GGA-PBEsol predicts that a neutral Sb vacancy (site 5 of 6) in GaAl5Sb6 (space group Pm) (24-atom cell) has a mean outward shift of the defect site's first shell of neighbours of -0.243 Å and a largest shift of a host atom of 0.776 Å.

PET-OMat-S (machine-learned potential) gives Hg₃Cd₂ZnS₃Te₃ (space group Cm) a volume of 30.4 Å³ per atom.

vdW-DF-C09 gives AlGa₂P₃ (space group I-4m2) a computed widest gap near the Fermi level of 1.510 eV and a computed gap between filled and empty levels of 1.510 eV.

GGA-PBEsol gives barium-site rubidium (RbBa) in cubic double perovskite OsCaBa₂O₆ (1 out of 8) (remark: not the ground state) a net spin moment of the cell of 5.309 μB and a largest spin moment on one atom of 0.828 μB.

GGA-PBEsol gives V substituting for W (site 3 of 3) in W3MoO12 (space group P4mm) (1 in 6) a lattice constant a of 5.297 Å, a lattice constant c of 7.884 Å, a mean distance from the doped site to its 5 nearest neighbours of 1.835 Å and a change in volume per atom of -0.793 %.

AM05 gives copper-site silver (AgCu) in AlCuSiSe₄ (space group C2) (1 out of 6) (remark: doubtful: it includes the strain energy of another functional's geometry) a substitution energy of 0.30 eV.

GGA-PBEsol gives boron-site carbon (CB) in manganese diboride (space group P6/mmm) (1 out of 16) a density of states within about 0.4 eV of the Fermi level of 0.336 states/eV per atom, a net spin moment of the cell of 0.000 μB and a largest spin moment on one atom of 2.218 μB.

r²SCAN+rVV10 gives a nanosheet of CdBrI (space group P3m1) (2 layers thick) a computed band gap of 2.70 eV.